First-principles data

## Al(CH3)3 on aluminum-terminated γ-TiAl(110) with a pre-existing fluorine coverage of 17.5 atoms per nm², A = 1.37 nm²
rev-vdW-DF2 results
remark: the surface itself rearranges; an adsorbed state may be short-lived; the layer has a lower arrangement that the search missed; the search may have missed a lower arrangement of the layer; may include a further rebuilding of the surface
longest Al-C bond length within the adsorbate: 2.00 Å